Calculated properties

Crystal, Symmetry, System, Theory, Remark, Result
an extra Ge atom in amorphous SiO2, -, Fermi level at mid-gap, PBEsol on r2SCAN geometries, not checked against measurements; a learned potential made the glass; no lower charge was tried, lowest-energy charge state 0.00 e
Ga interstitial in a-Si3N4, -, "εF = Eg/2, referenced to the VBM", DD-PBE0 on r2SCAN geometries, not checked against measurements; a learned potential made the glass; the guest binds to a flaw of the glass in some cells, lowest-energy charge state 1 e
Mo interstitial in a-SiO2, -, "εF = Eg/2, referenced to the VBM", HSE06 on r2SCAN geometries, not checked against measurements; a learned potential made the glass, lowest-energy charge state 1 e
an extra In atom in silicon-rich hydrogenated amorphous silicon nitride (SiN:H) with 13% H, -, Fermi level at mid-gap, PBEsol on r2SCAN geometries, not checked against measurements; the glass is a bond-switching model, lowest-energy charge state 1 e
K interstitial in a-Si4O5N2, -, "εF = Eg/2, referenced to the VBM", PBEsol on r2SCAN geometries, not checked against measurements; a learned potential made the glass, lowest-energy charge state 1 e
an extra Mg atom in amorphous GeO2, -, Fermi level at mid-gap, PBEsol on r2SCAN geometries, not checked against measurements; a learned potential made the glass, lowest-energy charge state 2 e
interstitial Ca atom in amorphous SiOC with 9% C and no H, -, "εF = Eg/2, referenced to the VBM", HSE06 on r2SCAN geometries, not checked against measurements; the glass is a bond-switching model, lowest-energy charge state 2 e
Ge, "Fd-3m, No. 227", "Sn substituting for Ge at the 90° Shockley partial, Burgers vector 1/6⟨112⟩, line along ⟨110⟩, glide plane (111), core structure: glide set, with the single-period reconstruction, one defect per 16.1 Å of line", HSE06 on r2SCAN geometries, not checked against measurements; an electronic state is unsure, "lowest-formation-energy charge state in the dislocation core, EF at midgap 0.00 e; ground-state charge of the defect in bulk material away from the dislocation, EF at the middle of the band gap 0.00 e"
SiC, P63mc, "As on Si's site at the C core of the basal 30° Shockley partial, 4H polytype, Burgers vector 1/3⟨1-100⟩, line along ⟨11-20⟩, glide plane (0001), core structure: glide set, with its core atoms paired along the line, one defect per 12.3 Å of line", HSE06 on r2SCAN geometries, not checked against measurements, "lowest-formation-energy charge state in the dislocation core, EF at midgap 1 e; ground-state charge of the defect in bulk material away from the dislocation, EF at the middle of the band gap 1 e; charge transition level ε(+1/-1) at the dislocation core, relative to the bulk VBM 1.89 eV"
Li interstitial in a-Si2N2O, -, "εF = Eg/2, referenced to the VBM", PBEsol on r2SCAN geometries, not checked against measurements; a learned potential made the glass; the guest binds to a flaw of the glass in some cells, lowest-energy charge state 1 e
additional Ba atom in organosilicate glass (SiCOH) with a 25% fraction of CH2 bridging groups, -, "εF = Eg/2, referenced to the VBM", PBEsol on r2SCAN geometries, not checked against measurements; the glass is a bond-switching model, lowest-energy charge state 2 e
Mg interstitial in a-SiBCN with 8% H, -, "εF = Eg/2, referenced to the VBM", HSE06 on r2SCAN geometries, not checked against measurements; the glass is a bond-switching model; no lower charge was tried; the guest binds to a flaw of the glass in some cells, lowest-energy charge state 0.00 e
Li interstitial in a-Ga2O3, -, "εF = Eg/2, referenced to the VBM", DD-PBE0 on r2SCAN geometries, not checked against measurements; a learned potential made the glass, lowest-energy charge state 1 e
an extra Ca atom in hydrogenated amorphous silicon carbide (SiC:H) with 42% H, -, Fermi level at mid-gap, PBEsol on r2SCAN geometries, not checked against measurements; the glass is a bond-switching model; no lower charge was tried, lowest-energy charge state 0.00 e
Al interstitial in a-ZnSnO3, -, "εF = Eg/2, referenced to the VBM", PBEsol on r2SCAN geometries, not checked against measurements; a learned potential made the glass, lowest-energy charge state 3 e
single Rh impurity in hydrogenated a-SiC with 42% H, -, "εF = Eg/2, referenced to the VBM", r2SCAN+rVV10 on r2SCAN geometries, not checked against measurements; the glass is a bond-switching model; no lower charge was tried, lowest-energy charge state -1 e
Cu interstitial in a-Zn2SiO4, -, "εF = Eg/2, referenced to the VBM", PBEsol on r2SCAN geometries, not checked against measurements; a learned potential made the glass, lowest-energy charge state 1 e
"single Zn interstitial in amorphous SiOₓ, x = 1.5", -, "εF = Eg/2, referenced to the VBM", DD-PBE0 on r2SCAN geometries, not checked against measurements; the glass is a bond-switching model; no lower charge was tried, lowest-energy charge state 0.00 e
single Zn interstitial in low-density amorphous SiO2, -, "εF = Eg/2, referenced to the VBM", r2SCAN+rVV10 on r2SCAN geometries, not checked against measurements; the glass is a bond-switching model; no lower charge was tried, lowest-energy charge state 0.00 e
an extra Cu atom in amorphous Y2O3, -, Fermi level at mid-gap, r2SCAN+rVV10 on r2SCAN geometries, not checked against measurements; a learned potential made the glass, lowest-energy charge state 1 e
Li interstitial in a-WO3, -, "εF = Eg/2, referenced to the VBM", PBEsol on r2SCAN geometries, not checked against measurements; a learned potential made the glass, lowest-energy charge state 1 e
extra La atom in OSG (SiCOH) with a methyl group on every Si, -, "εF = Eg/2, referenced to the VBM", DD-PBE0 on r2SCAN geometries, not checked against measurements; the glass is a bond-switching model; a higher charge may be more stable, lowest-energy charge state 1 e
Al interstitial in a-Al3O3N, -, "εF = Eg/2, referenced to the VBM", HSE06 on r2SCAN geometries, not checked against measurements; a learned potential made the glass, lowest-energy charge state 3 e
Na interstitial in a-Al2O3, -, "εF = Eg/2, referenced to the VBM", PBEsol on r2SCAN geometries, not checked against measurements; a learned potential made the glass, lowest-energy charge state 1 e
one Rh atom dissolved in the fluorosilicate dielectric (SiOF) with 7% F, -, "εF = Eg/2, referenced to the VBM", PBEsol on r2SCAN geometries, not checked against measurements; the glass is a bond-switching model, lowest-energy charge state 0.00 e
Si, "Fd-3m, No. 227", "Cu interstitial at the 90° Shockley partial dislocation, Burgers vector 1/6⟨112⟩, line along ⟨110⟩, glide plane (111), core structure: glide set, with the double-period reconstruction, one defect per 15.4 Å of line", HSE06 on r2SCAN geometries, not checked against measurements, "lowest-formation-energy charge state in the dislocation core, EF at midgap 1 e; ground-state charge of the defect in bulk material away from the dislocation, EF at the middle of the band gap 1 e; (+1/0) transition level above the bulk valence band maximum for the defect in bulk material 1.05 eV"
extra K atom in borophosphosilicate glass with 3 B and 2 P per 14 Si, -, "εF = Eg/2, referenced to the VBM", r²SCAN, not checked against measurements; the glass is a bond-switching model, lowest-energy charge state 1 e
Cs interstitial in a-Al2O3, -, "εF = Eg/2, referenced to the VBM", DD-PBE0 on r2SCAN geometries, not checked against measurements; a learned potential made the glass, lowest-energy charge state 1 e
GaAs, "F-43m, No. 216", "N_As at the As core of the Lomer edge dislocation, Burgers vector 1/2⟨110⟩, line along ⟨110⟩, glide plane (001), core structure: 5/7 ring, one defect per 16.0 Å of line", HSE06 on r2SCAN geometries, not checked against measurements; the crystal between the cell's cores is strongly sheared, "ground-state charge of the core-segregated defect, Fermi level 47% of the gap above the valence band edge 0.00 e; most stable charge state in the bulk with the Fermi level 47% of the way up the gap 0.00 e"
Al interstitial in a-TiSi2O6, -, "εF = Eg/2, referenced to the VBM", r²SCAN, "not checked against measurements; a learned potential made the glass; the cell was lower at charge +2, which isn't counted", lowest-energy charge state 3 e
La interstitial in a-Ga2O3, -, "εF = Eg/2, referenced to the VBM", r²SCAN, not checked against measurements; a learned potential made the glass, lowest-energy charge state 3 e
extra Mg atom in phosphosilicate glass with one P to eight Si, -, "εF = Eg/2, referenced to the VBM", PBEsol on r2SCAN geometries, not checked against measurements; the glass is a bond-switching model; no lower charge was tried, lowest-energy charge state 0.00 e